When the reaction O-[C3H9Si]* + HfI4 → O-HfI3* + [C3H9Si]I at a full inhibitor layer of (dimethylamino)trimethylsilane (bound by SiMe3(NMe2) + H* → SiC3H9* + C2H7N; 2.8 per nm²) on amorphous SiO₂ with 4.1 OH/nm² (surface cell area 1.45 nm², p = 10 Pa) is calculated with transition-state theory on rev-vdW-DF2//r2SCAN+rVV10 (remark: not checked against measurements; one patch of a glass that a learned potential made; the slab has a lower form; with estimated vibrations), the log10 of the net rate per site in s⁻¹, ignoring competing reactions (150 °C) is -22.1, the log10 of the net rate per site in s⁻¹, ignoring competing reactions (250 °C) is -18.1 and the log10 of the net rate per site in s⁻¹, ignoring competing reactions (350 °C) is -15.4.
We ran transition-state theory on rev-vdW-DF2//r2SCAN+rVV10 on the reaction SiMe2(C2H4CF3)(NMe2) → SiC6H13NF3* + CH3* (SiMe2(C2H4CF3)(NMe2) = (dimethylamino)dimethyl(3,3,3-trifluoropropyl)silane) on bare W(110) (1.13 nm² cell, gas at 10 Pa) (remark: this method missed its lab check on sticking probabilities; with estimated vibrations) and found that its log10 of the net rate per site in s⁻¹, ignoring competing reactions (150 °C) is 1.2, its log10 of the net rate per site in s⁻¹, ignoring competing reactions (250 °C) is 0.2, its log10 of the net rate per site in s⁻¹, ignoring competing reactions (350 °C) is -0.4 and its log10 of the net rate per site in s⁻¹, ignoring competing reactions (450 °C) is -0.8.
We ran transition-state theory on r2SCAN+rVV10 on the reaction O-H* + Hf(MeCp)2Me(OMe) → O-Hf(MeCp)2Me* + MeOH (Hf(MeCp)2Me(OMe) = methoxo(methyl)bis(methylcyclopentadienyl)hafnium) on amorphous Al2O3 with 7.2 OH per nm² (2.22 nm² cell, gas at 10 Pa) (remark: this method missed its lab check on sticking probabilities; a lower path may exist; includes a rearrangement of the surface; one patch of a glass that a learned potential made; the slab has a lower form; with estimated vibrations) and found that its log10 of the net rate per site in s⁻¹, ignoring competing reactions (150 °C) is 2.7, its log10 of the net rate per site in s⁻¹, ignoring competing reactions (250 °C) is 1.3, its log10 of the net rate per site in s⁻¹, ignoring competing reactions (350 °C) is 0.4 and its log10 of the net rate per site in s⁻¹, ignoring competing reactions (450 °C) is -0.3.
When the reaction N-H* + MoO2(acac)2 → N-MoO2(acac)* + Hacac (MoO2(acac)2 = bis(acetylacetonato)dioxomolybdenum) at a full inhibitor layer of acetylacetone (enol) (bound by Hacac + NH2* → C5H7O2* + NH3; 3.4 per nm²) on a-Si₃N₄ with 4.3 NH₂/nm² and 4.3 NH/nm² (surface cell area 1.16 nm², p = 10 Pa) is calculated with transition-state theory on r2SCAN+rVV10 (remark: not checked against measurements; crowded by its periodic images; from a constrained structure, not a true saddle; its edge-sharing tetrahedra may be unusually reactive; one patch of a glass that a learned potential made; the final products' energy is unknown; the slab has a lower form; with estimated vibrations), the log10 of the net rate per site in s⁻¹, ignoring competing reactions (150 °C) is -44.7, the log10 of the net rate per site in s⁻¹, ignoring competing reactions (250 °C) is -36.8 and the log10 of the net rate per site in s⁻¹, ignoring competing reactions (350 °C) is -31.3.
When the reaction O-H* + HfI4 → O-HfI3* + HI at a full inhibitor layer of ethanol (bound by EtOH + OH* → C2H5O* + H2O; 5.9 per nm²) on amorphous HfO₂ with 6.7 OH/nm² (surface cell area 1.19 nm², p = 10 Pa) is calculated with transition-state theory on HSE06-D3(BJ)//r2SCAN+rVV10 (remark: not checked against measurements; a lower path may exist; an unconfirmed saddle; one patch of a glass that a learned potential made; the separated products may be too high; with estimated vibrations), the log10 of the net rate per site in s⁻¹, ignoring competing reactions (150 °C) is 3.6, the log10 of the net rate per site in s⁻¹, ignoring competing reactions (250 °C) is 2.7 and the log10 of the net rate per site in s⁻¹, ignoring competing reactions (350 °C) is 2.0.
We ran transition-state theory on rev-vdW-DF2//r2SCAN+rVV10 on the reaction Hf(NMe2)4 → C8H23HfN4* + H* (by C-H scission; Hf(NMe2)4 = tetrakis(dimethylamido)hafnium) on clean Ru(0001) surface (surface cell area 1.01 nm², p = 10 Pa) (remark: this method missed its lab check on sticking probabilities; crowded by its periodic images) and found that its log10 of the net rate per site in s⁻¹, ignoring competing reactions (150 °C) is 4.1, its log10 of the net rate per site in s⁻¹, ignoring competing reactions (250 °C) is 4.1, its log10 of the net rate per site in s⁻¹, ignoring competing reactions (350 °C) is 4.0 and its log10 of the net rate per site in s⁻¹, ignoring competing reactions (450 °C) is 4.0.